Calculated properties

formula  symmetry  method  electron density-of-states effective mass [m0]  effective conduction band density of states (300 K) [cm^-3]  energy separation to the next conduction band [eV]  effective hole mass [m0]  m_dh* [m0]  effective valence band density of states (300 K) [cm^-3]
CsAgSeBr6  P312  r2SCAN+rVV10  8.7  6.4e+20  0.01  9.2  13  1.2e+21
AlCu2GaS2Se2  C2, no. 5  DFT-r2SCAN  0.18  2e+18  0.89  1.0  1.2  3.2e+19